Calculated properties

formula	system	functional	hole mass (harmonic mean over directions) [m_e]	measured
rutile-type silica	-	TASK	1.162	-
1T-tin disulfide	+1% biaxial strain in the (0001) plane, other dimensions held	LDA (VWN)	0.416	-
aluminum antimonide	-	optB88-vdW	0.164	hole mass 0.4 m_e
zinc oxide	+2.25% biaxial strain in the (0001) plane	PW91	0.442	unstrained ZnO (wurtzite, P63mc): hole mass 0.6 m_e (298 K)